1. amorphous HfO2 with 6.7 OH per nm², adsorbed product of the step O-H* + ZrCl4 → O-ZrCl3* + HCl, coverage 0.84 per nm²: r2SCAN on r2SCAN+rVV10 geometries (remark: one small patch, and a learned potential made the glass; the product may have lower forms) shift of the vacuum level by the adsorbate (relative to the adsorbate-free surface) 1.29 eV
2. α-cristobalite SiO2(101) with 4.9 OCH3 per nm², reacted HBr (split into CH3Br (with CH3 from the slab, with no bond to the surface) and H (on O)), coverage 0.61 per nm²: r2SCAN on r2SCAN+rVV10 geometries (remark: other products may be lower) shift of the vacuum level by the adsorbate (relative to the adsorbate-free surface) 0.10 eV